Calculated properties

Q: What does DFT-PBE give for B20 CoSi?
A: The cell length a is 4.429 angstrom.
Experiment gives it a = 4.438 Å (B20 (FeSi type)).

Task: estimate the DFT-PBEsol result for Zn2SO (space group Cm).
Answer: cell length a 6.105 angstrom, b-axis lattice constant 10.43 angstrom, c 5.704 angstrom, density ρ 4.904 g/cm³, nearest-neighbor distance averaged over all atoms 2.063 angstrom and angle between the a and c axes of the conventional cell 90.00 °

Task: estimate the DFT (LDA) result for Zn substituting for Al in B2 NiAl (space group Pm-3m) (1 in 16).
Answer: cell length a 2.836 angstrom, avg. dopant–NN distance (8 neighbors) 2.476 angstrom and relative variation of the volume per atom -0.159 %

Q: What does DFT-PBE give for a C substitutional on N (CN) (4-fold site) in Zr3N2O3 (space group Cmc21, #36) (12.5% C substitution)?
A: The cell length a is 4.018 angstrom, the b-axis lattice constant is 10.79 angstrom, the c is 10.82 angstrom, the avg. dopant–NN distance (4 neighbors) is 2.233 angstrom and the relative variation of the volume per atom is 0.618 %.

Q: What does PBE+D3(BJ) give for HfTiS2Se2 (space group P-3m1, #164)?
A: The cell length a is 3.539 angstrom and the c is 11.57 angstrom.

Task: estimate the DFT-PBEsol result for O substituting for N in Ge3N4 (space group I-43d) (12.5% O).
Answer: cell length a 6.885 angstrom, avg. dopant–NN distance (3 neighbors) 1.929 angstrom and relative variation of the volume per atom 3.430 %

Q: What does DFT-PBEsol give for an Ag substitutional on Cu (AgCu) in CsCl-type PdCu (substitution level 1/16)?
A: The cell length a is 2.976 angstrom, the avg. dopant–NN distance (8 neighbors) is 2.650 angstrom and the relative variation of the volume per atom is 1.399 %.

Task: estimate the DFT-r2SCAN result for HfTiN2 (space group P4/mmm, #123).
Answer: cell length a 3.111 angstrom, c 4.396 angstrom, density ρ 9.928 g/cm³, nearest-neighbor distance averaged over all atoms 2.198 angstrom and minimum interatomic distance 2.198 angstrom

Q: What does DFT (LDA) give for GeSi3 (space group P3m1, #156)?
A: The cell length a is 3.843 angstrom, the c is 6.351 angstrom, the density ρ is 3.208 g/cm³, the nearest-neighbor distance averaged over all atoms is 2.354 angstrom and the minimum interatomic distance excluding H atoms is 2.349 angstrom.

Q: What does DFT-r2SCAN give for Si3CGe2 (space group Cm, #8)?
A: The cell length a is 13.63 angstrom, the b-axis lattice constant is 3.602 angstrom, the c is 8.607 angstrom and the angle between the a and c axes of the conventional cell is 105.9 °.

Q: What does PBE+D3(BJ) give for Bi2Sb4Se6Te3 (space group C2/m)?
A: The cell length a is 19.32 angstrom, the b-axis lattice constant is 4.146 angstrom, the c is 13.57 angstrom, the density ρ is 6.820 g/cm³, the nearest-neighbor distance averaged over all atoms is 2.880 angstrom and the angle between the a and c axes of the conventional cell is 127.9 °.

Q: What does DFT-r2SCAN give for a Sn substitutional on Ga (SnGa) (site 2 of 2) in InGa2N3 (space group P63mc, #186) (substitution level 1/12)?
A: The cell length a is 3.328 angstrom, the c is 16.39 angstrom, the avg. dopant–NN distance (4 neighbors) is 2.114 angstrom and the relative variation of the volume per atom is 2.402 %.

Task: estimate the DFT-PBE result for B4AlSb5 (space group Imm2, #44).
Answer: cell length a 3.840 angstrom, b-axis lattice constant 19.45 angstrom, c 5.485 angstrom, density ρ 5.506 g/cm³, nearest-neighbor distance averaged over all atoms 2.333 angstrom and Sb–neighbour distance averaged over the 3 closest atoms 2.334 angstrom

Task: estimate the DFT-r2SCAN result for a Ge substitutional on Sb (GeSb) in In3P2Sb (space group P3m1, #156) (substitution level 1/4).
Answer: cell length a 4.272 angstrom, c 10.66 angstrom, avg. dopant–NN distance (4 neighbors) 2.601 angstrom and relative variation of the volume per atom -2.281 %

Task: estimate the DFT-PBE result for a N substitutional on O (NO) in argutite (GeO2) (substitution level 1/16).
Answer: cell length a 4.501 angstrom, c 2.916 angstrom, avg. dopant–NN distance (3 neighbors) 1.941 angstrom and relative variation of the volume per atom 0.882 %

Task: estimate the PBE+D3(BJ) result for SnMoS4 (space group Cm).
Answer: cell length a 11.44 angstrom, b-axis lattice constant 3.354 angstrom, c 6.241 angstrom, density ρ 4.836 g/cm³, nearest-neighbor distance averaged over all atoms 2.439 angstrom and angle between the a and c axes of the conventional cell 100.4 °